ZrPdAg [P63/mmc], (11-20) surface, 9.4 Å film by r2SCAN meta-GGA -> average nearest-neighbor distance 2.696 Å, film thickness measured between the outermost atomic centers 7.133 Å, shortest interatomic contact 2.648 Å
Cd2HgSeTe2 [Cmc21], (010) surface, 11.7 Å film by HSE06 hybrid DFT -> average nearest-neighbor distance 2.685 Å, film thickness measured between the outermost atomic centers 9.740 Å, shortest interatomic contact 2.533 Å
tetragonal Ti2VC3(100) [I4/mmm, no. 139], 6.0 Å film by r2SCAN meta-GGA -> average nearest-neighbor distance 1.998 Å, film thickness measured between the outermost atomic centers 4.491 Å, shortest interatomic contact 1.935 Å
Y6MnSn2, (10-10) film, about 14 Å thick (on the ordered crystal's own axes), with Pb for the outermost Sn by GGA-PBEsol -> average nearest-neighbor distance 3.032 Å, thickness excluding van der Waals radii 12.14 Å, nearest-neighbour distance from a substitution site to the rest of the slab 3.076 Å
tetragonal Y2IrIn(110) [P4/mmm, no. 123], 4.9 Å film by r2SCAN meta-GGA -> average nearest-neighbor distance 2.882 Å, film thickness measured between the outermost atomic centers 2.568 Å, shortest interatomic contact 2.750 Å
rhombohedral CoPdSi4(11-20) [R-3m, no. 166], 3.9 Å film by r2SCAN meta-GGA -> average nearest-neighbor distance 2.329 Å, film thickness measured between the outermost atomic centers 2.270 Å, shortest interatomic contact 2.256 Å
monoclinic HfSnS4 [P21/m, no. 11], sheet, 2 layers by HSE06+D3 -> average nearest-neighbor distance 2.526 Å, thickness excluding van der Waals radii 9.126 Å, average layer spacing d_avg 6.111 Å
GdOs2Si2 [I4/mmm], (100) surface, 4.1 Å film by GGA-PBEsol -> average nearest-neighbor distance 2.513 Å, film thickness measured between the outermost atomic centers 2.811 Å, shortest interatomic contact 2.447 Å
monoclinic BaCuBSe3(001) [C2/m, no. 12], 14.1 Å film by HSE06 hybrid DFT -> average nearest-neighbor distance 2.229 Å, film thickness measured between the outermost atomic centers 11.95 Å, shortest interatomic contact 1.925 Å
La2Pd2Sn [P4/mbm], (100) surface, 3.9 Å film by r2SCAN meta-GGA -> average nearest-neighbor distance 2.807 Å, film thickness measured between the outermost atomic centers 2.313 Å, shortest interatomic contact 2.787 Å
CoCu5Sn6 [R-3], (11-20) surface, 3.5 Å film by r2SCAN meta-GGA -> average nearest-neighbor distance 2.506 Å, film thickness measured between the outermost atomic centers 2.010 Å, shortest interatomic contact 2.446 Å
Zr2PdNi2, (100) film, about 10 Å thick (on the ordered crystal's own axes), with Au for the outermost Ni by GGA-PBEsol -> average nearest-neighbor distance 2.566 Å, thickness excluding van der Waals radii 9.206 Å, nearest-neighbour distance from a substitution site to the rest of the slab 2.653 Å